According to r²SCAN, Ni2VGa [Fm-3m] has a real part of the dielectric function at 633 nm of 22 and an Im(ε) at 633 nm of 20.

At the r²SCAN level, ScZrCu3 [C2/m] shows a real part of the dielectric function at 633 nm of -4.1 and an Im(ε) at 633 nm of 17.

At the r²SCAN level, Pd3Au2Sn [Cmmm] shows a real part of the dielectric function at 633 nm of -7.8 and an Im(ε) at 633 nm of 15.

At the r²SCAN level, Au4MgY3 [R-3m, No. 166] shows a real part of the dielectric function at 633 nm of -7.0 and an Im(ε) at 633 nm of 7.6.

According to r2SCAN+rVV10, YLaGeS [R3m, No. 160] has a real part of the dielectric function at 633 nm of 4.5 and an Im(ε) at 633 nm of 8.8.

At the r²SCAN level, ZnIr [C2/m, No. 12] shows a real part of the dielectric function at 633 nm of 5.4 and an Im(ε) at 633 nm of 27.

At the r²SCAN level, LaCaBa2 [P4mm, No. 99] shows a real part of the dielectric function at 633 nm of -5.4 and an Im(ε) at 633 nm of 11.

At the r²SCAN level, Zn7Au4La3 [C2/m, No. 12] shows a real part of the dielectric function at 633 nm of -9.5 and an Im(ε) at 633 nm of 20.

At the r²SCAN level, PdRuSr2N [P4/mmm, No. 123] shows a real part of the dielectric function at 633 nm of -3.9 and an Im(ε) at 633 nm of 7.8.

At the r²SCAN level, In6Pd3Ba2 [P-62m, No. 189] shows a real part of the dielectric function at 633 nm of -9.9 and an Im(ε) at 633 nm of 16.

According to r²SCAN, Hf3PtAl3Ge2 [P-62m] has a real part of the dielectric function at 633 nm of 7.0 and an Im(ε) at 633 nm of 24.

At the r²SCAN level, IrCeGe [Pnma, No. 62] shows a real part of the dielectric function at 633 nm of 3.4 and an Im(ε) at 633 nm of 22.